DFT results

formula; symmetry; functional; Em(V_O) for 3D percolation (HSE06) [eV]
dysprosium tantalate (DyTaO4); No. 15; a search for hops corrected in HSE06 (with a learned potential, which alone relaxed some or all structures); 0.88